(101) surface of α-cristobalite SiO2 with 4.9 Q³ silanols per nm², reaction O-GaEt2* + H2O2 → O-GaEt(OOH)* + C2H6 (co-reactant's ligand exchange; following O-H* + GaEt3 → O-GaEt2* + C2H6; the grafted Ga is bonded to one O and one OH of the surface), A_cell = 1.63 nm² | transition-state theory on HSE06-D3(BJ)//r2SCAN+rVV10 (remark: r2SCAN+rVV10 missed its lab check on barriers) | log10 of the rate constant of crossing the barrier in s⁻¹ (from the adsorbed state, 100 °C) -1.4 | log10 of the rate constant of crossing the barrier in s⁻¹ (from the adsorbed state, 200 °C) 1.5 | log10 of the rate constant of crossing the barrier in s⁻¹ (from the adsorbed state, 300 °C) 3.4 | log10 of the rate constant of crossing the barrier in s⁻¹ (from the adsorbed state, 400 °C) 4.7
β-Si3N4(0001) with 6.0 NH2 and 6.0 NH per nm², etch step (*N)2GeF2 + HF(g) + H2O(g) → (*N)GeF3···*NH + H2O(g) (HF adding across the Ge-N back bond, with H2O as the proton's relay; once the site has reacted with 1 HF; Ge in place of the reacting Si atom; the site also has a dative bond to *NH2), 1.50 nm² cell | transition-state theory on HSE06-D3(BJ)//r2SCAN+rVV10 (remark: r2SCAN+rVV10 missed its lab check on barriers; a higher saddle may lie on the way) | log10 of the rate constant of crossing the barrier in s⁻¹ (from the adsorbed state, 25 °C) -5.5 | log10 of the rate constant of crossing the barrier in s⁻¹ (from the adsorbed state, 250 °C) 2.2 | log10 of the rate constant of crossing the barrier in s⁻¹ (from the adsorbed state, 600 °C) 6.4
otherwise bare Ge(001)-(2×1) strained −3.0% in plane, reaction SiH3* → SiH2* + H* (decomposition of an adsorbed fragment; the group's H moves to a surface Ge atom that is three or more bonds from its site, and its Si atom bonds to a surface Ge atom that is two bonds from its site) at the two atoms of one dimer (Ge-SiH3 and Ge-H), in-plane supercell area 2.41 nm² | transition-state theory on rev-vdW-DF2//r2SCAN+rVV10 (remark: r2SCAN+rVV10 missed its lab check on barriers; a lower path may exist; a state with two lone dangling bonds may have a lower, spin-polarized form) | log10 of the rate constant of crossing the barrier in s⁻¹ (300 °C) 0.4 | log10 of the rate constant of crossing the barrier in s⁻¹ (400 °C) 2.2 | log10 of the rate constant of crossing the barrier in s⁻¹ (500 °C) 3.5
hydroxylated alpha-Al2O3 (0001) surface with 15.3 bridging OH groups per square nanometre, reaction O-H* + O-TaCl4* → (O)2TaCl3* + HCl (later ligand exchange; following O-H* + TaCl5 → O-TaCl4* + HCl; the grafted Ta is bonded to one O and two OH of the surface), in-plane supercell area 1.37 nm² | transition-state theory on rev-vdW-DF2//r2SCAN+rVV10 (remark: r2SCAN+rVV10 missed its lab check on barriers; a higher saddle may lie on the way; the products lie above the transition state) | log10 of the rate constant of crossing the barrier in s⁻¹ (100 °C) 6.6 | log10 of the rate constant of crossing the barrier in s⁻¹ (200 °C) 8.0 | log10 of the rate constant of crossing the barrier in s⁻¹ (300 °C) 8.8 | log10 of the rate constant of crossing the barrier in s⁻¹ (400 °C) 9.4
hydroxylated m-HfO2(001) with 7.6 bridging OH per nm², reaction O-H* + O-Sn(NMe2)3* → (O)2Sn(NMe2)2* + HNMe2 (later ligand exchange; following O-H* + Sn(NMe2)4 → O-Sn(NMe2)3* + HNMe2; the grafted Sn is bonded to two O and one OH of the surface), A_cell = 1.06 nm² | transition-state theory on r2SCAN+rVV10 (remark: this method missed its lab check on barriers; the products lie above the transition state) | log10 of the rate constant of crossing the barrier in s⁻¹ (100 °C) 8.0 | log10 of the rate constant of crossing the barrier in s⁻¹ (200 °C) 9.0 | log10 of the rate constant of crossing the barrier in s⁻¹ (300 °C) 9.6 | log10 of the rate constant of crossing the barrier in s⁻¹ (400 °C) 10.1
Si(110) surface with its remaining dangling bonds terminated by H, reaction SiHCl3(g) → SiHCl2* + Cl* (dissociative adsorption) at two top atoms that face each other across a trough (bare Si and bare Si), in-plane supercell area 1.25 nm² | transition-state theory on rev-vdW-DF2//r2SCAN+rVV10 (remark: r2SCAN+rVV10 missed its lab check on barriers) | log10 of the rate constant of crossing the barrier in s⁻¹ (from the adsorbed state, 800 °C) 11.3
bare Al(111), reaction TiCl4 → TiCl3* + Cl* (dissociative adsorption), 1.10 nm² cell | transition-state theory on r2SCAN+rVV10 (remark: this method missed its lab check on barriers; a structure isn't fully relaxed) | log10 of the rate constant of crossing the barrier in s⁻¹ (from the adsorbed state, 100 °C) 9.6 | log10 of the rate constant of crossing the barrier in s⁻¹ (from the adsorbed state, 200 °C) 10.3 | log10 of the rate constant of crossing the barrier in s⁻¹ (from the adsorbed state, 300 °C) 10.7 | log10 of the rate constant of crossing the barrier in s⁻¹ (from the adsorbed state, 400 °C) 11.0
GaN(0001), with NH2 on three in four of the top Ga atoms and NH3 on the rest, etch step *Ga + *NH2 + HF(g) + H2O(g) → *Ga-F + H2O(g) + NH3(g) (HF turning NH2 into NH3, with H2O as the proton's relay), 1.05 nm² cell | transition-state theory on HSE06-D3(BJ)//r2SCAN+rVV10 (remark: not checked against measurements; the polar slab has an unscreened field) | log10 of the rate constant of crossing the barrier in s⁻¹ (from an intermediate, 25 °C) -11.7 | log10 of the rate constant of crossing the barrier in s⁻¹ (from an intermediate, 250 °C) -0.9 | log10 of the rate constant of crossing the barrier in s⁻¹ (from an intermediate, 600 °C) 4.9
otherwise clean GaAs(110) surface, reaction CH3* + H* → CH4(g) (recombinative desorption) at two bonded surface atoms (Al-CH3 and As-H), in-plane supercell area 1.35 nm² | transition-state theory on rev-vdW-DF2//r2SCAN+rVV10 (remark: r2SCAN+rVV10 missed its lab check on barriers; a higher saddle may lie on the way) | log10 of the rate constant of crossing the barrier in s⁻¹ (400 °C) 3.2 | log10 of the rate constant of crossing the barrier in s⁻¹ (550 °C) 5.0 | log10 of the rate constant of crossing the barrier in s⁻¹ (700 °C) 6.2
bare Si0.5Ge0.5(001)-2×1 surface, epitaxially strained to silicon (−2.0%), reaction SiH3CH3(g) → SiH2CH3* + H* (dissociative adsorption; SiH2CH3 goes to the Ge atom and H to the Si atom) at the two atoms of one dimer (bare Si and bare Ge), in-plane supercell area 2.36 nm² | transition-state theory on HSE06-D3(BJ)//r2SCAN+rVV10 (remark: r2SCAN+rVV10 missed its lab check on barriers; one random arrangement of the alloy) | log10 of the rate constant of crossing the barrier in s⁻¹ (from the adsorbed state, 800 °C) 10.5 | log10 of the rate constant of crossing the barrier in s⁻¹ (from the adsorbed state, 1000 °C) 10.9
clean IrO2(110) slab, etch step *OH + *OH → *O + H2O(g) (H2O forming from OH and a neighbouring OH; once the site has reacted with 2 HF), 1.20 nm² slab cell | transition-state theory on r2SCAN+rVV10 (remark: not checked against measurements; the initial surface may have a lower form; the products lie above the transition state) | log10 of the rate constant of crossing the barrier in s⁻¹ (25 °C) -29.4 | log10 of the rate constant of crossing the barrier in s⁻¹ (250 °C) -10.7 | log10 of the rate constant of crossing the barrier in s⁻¹ (600 °C) -0.8
hydroxylated wurtzite ZnO(0001), with 5.6 bridging OH per nm², reaction OH* + NH3 → NH2* + H2O (surface group's replacement), 1.08 nm² cell | transition-state theory on r2SCAN+rVV10 (remark: not checked against measurements; the polar slab has an unscreened field; the product isn't quite the equation's; the products lie above the transition state) | log10 of the rate constant of crossing the barrier in s⁻¹ (from the adsorbed state, 100 °C) 7.7 | log10 of the rate constant of crossing the barrier in s⁻¹ (from the adsorbed state, 200 °C) 8.6 | log10 of the rate constant of crossing the barrier in s⁻¹ (from the adsorbed state, 300 °C) 9.2 | log10 of the rate constant of crossing the barrier in s⁻¹ (from the adsorbed state, 400 °C) 9.6